DFT results

Crystal  Symmetry  Case  Functional  Result
Sr2Al2O5  Ima2, #46  Ni_Al  the study of a defect (r2SCAN, against HSE06's band edges)  defect formation energy for a midgap Fermi level, minimized over the allowed atomic chemical potentials 0.14 eV
Ta11Rh4  P42/mnm, #136  -  r2SCAN  theoretical density 15.76 g cm⁻³; decomposition energy (negative if stable) 18 meV/atom; atomisation energy per atom 7.64 eV atom⁻¹; DOS at EF 0.67 per eV per atom